Computed values

Crystal	Case	Functional	Remark	Molecular adsorption energy (negative if bound) [eV]
Ru (0001), bare	isopropoxodimethylaluminium adsorbed on a full inhibitor layer of acetic acid (bound by AcOH → C2H3O2* + ½ H2; 7.6 per nm²), less one molecule per cell,, lateral cell area: 1.57 nm²	rev-vdW-DF2//r2SCAN+rVV10	not checked against measurements; the inhibitors move aside, over an unknown barrier	-0.73
bare Mo(110)	benzoic acid adsorbed, 1.12 nm² cell	optB88-vdW//r2SCAN+rVV10	not checked against measurements	-3.52
amorphous Si3N4 with 4.3 NH2 and 4.3 NH per nm²	bis(ethylcyclopentadienyl)ruthenium adsorbed on a full inhibitor layer of butanal (bound by butanal → C4H8O*; 0.9 per nm²), 1.16 nm² cell	rev-vdW-DF2//r2SCAN+rVV10	not checked against measurements; one patch of a glass that a learned potential made; the slab has a lower form	-0.96
OH-terminated amorphous SiO₂ (4.1 OH nm⁻²)	WF6 adsorbed, lateral cell area: 1.45 nm²	rev-vdW-DF2//r2SCAN+rVV10	not checked against measurements; one patch of a glass that a learned potential made; the slab has a lower form	-0.43